Computed values

## single Fe adatom at a close-packed step of Ta(110)
PBEsol results
step attachment energy at the ascending step edge, relative to the terrace (negative if bound to the step): -0.737 eV

## single adatom of Ni at a step of type A (square microfacet) on Pd(111)
RPBE results
remark: the slab's magnetism may be an artefact
step attachment energy at the ascending step edge, relative to the terrace (negative if bound to the step): -0.727 eV

## single adatom of Sb at a step of type A (square microfacet) on Cu(111)
r2SCAN+rVV10 results
step attachment energy at the ascending step edge, relative to the terrace (negative if bound to the step): -0.961 eV

## single iridium adatom at the B-type step edge, with its triangular microfacet, on platinum (111)
RPBE results
remark: functionals disagree on its spin
step attachment energy at the ascending step edge, relative to the terrace (negative if bound to the step): -0.884 eV

## single Ag adatom at a close-packed step of Au(100)
r2SCAN+rVV10 results
step attachment energy at the ascending step edge, relative to the terrace (negative if bound to the step): -0.236 eV

## single adatom of Ni at a step of type A (square microfacet) on Hf(0001)
r2SCAN+rVV10 results
remark: the slab's magnetism may be an artefact
step attachment energy at the ascending step edge, relative to the terrace (negative if bound to the step): -0.772 eV